Computed values

r2SCAN+rVV10 run on stannite CdCu2Se4Sn (space group I-42m), Pb_Cu, 1 in every 8 substituted finished: ΔE_sub = 1.12 eV
mBEEF run on As8Se3 (space group R-3m), Br substituting for Se (6-fold site), 1 in 12 (remark: doubtful: it includes the strain energy of another functional's geometry) finished: ΔE_sub = 0.25 eV